DFT results

Task: estimate the PBEsol result for ordered Mo0.5W0.5B4 [C2/m].
Answer: formation enthalpy -0.2 eV atom⁻¹

Q: What does HSE06 give for a sheet of FeTe?
A: The magnetization M is 1.4 μB per atom.

Q: What does r²SCAN give for In6As5N [P31m] (-1.2% (0001) biaxial strain)?
A: The volume is 25 Å3/atom.

Task: estimate the vdW-DF-cx result for 2H-MoTe2 [P63/mmc].
Answer: harmonic average of the effective mass of holes over crystal directions 1.354 m_0

Task: estimate the PET-OMat-S+D3(BJ) (machine-learned potential) result for YAlGa2N4 [I-4] (remark: without LO-TO splitting).
Answer: highest-frequency Γ mode without LO–TO splitting 640 1/cm

Task: estimate the PBE result for BaCdPF [P4/nmm].
Answer: formation enthalpy -1.8 eV atom⁻¹

Task: estimate the RPBE result for LuVS4 [I41/amd] (remark: doubtful: it includes the strain energy of another functional's geometry).
Answer: formation enthalpy -1.1 eV atom⁻¹

Task: estimate the HSE06@PBE result for Ga8Te2Se5S [P3m1] (-1.5% strain applied along the [11-20] axis).
Answer: calculated E_g (direct) 0.917 eV